According to DFT (PBEsol), WC (P-6m2, hexagonal) (WC-type, (11-22)[-1-123] shear, other stress components relaxed) (remark: the same calculation in r2SCAN missed its lab check) has a theoretical strength in shear τ_th (first local maximum of the Cauchy stress) of 76.7 GPa.
According to RPBE, RuSi (Pm-3m, cubic) (relaxed shear on the (110) plane in the [001] direction at a fixed hydrostatic pressure of −2 GPa, stress and strain measured from equilibrium at that pressure) (remark: not checked against measurements; in r2SCAN an instability sets in before the peak) has a theoretical strength in shear τ_th (first local maximum of the Cauchy stress) of 13.7 GPa and a shear strain (engineering) at peak stress of 28 %.